HSE06 hybrid DFT predicts that a vacancy–niobium defect pair (v_O–Nb_Zr) in monoclinic zirconium(IV) oxide in P21/c (charge -2, spin 1/2, on the O site with 4 Zr at a mean 2.21 Å, about C1 symmetry, nucleus: Zr with 6 O at 2.11 to 2.24 Å, 3.12 Å from the atom with the most spin) (remark: not checked against measurements) has a CQ(⁹¹Zr) of -43.5 MHz and a ηQ of 0.23.